First-principles data

Compound	Symmetry	Functional	Electronic DOS in a window of about ±0.2 eV centered on the Fermi energy [states/eV per atom]
nickel bismuth telluride (NiBiTe)	Pmn2_1	DFT-r2SCAN	0.587